Calculated properties

When SnPb5Se3TeS2 in #8 is calculated with DFT-PBEsol, the mean bond length between the Pb site and its 6 nearest neighbours is 3.049 Å.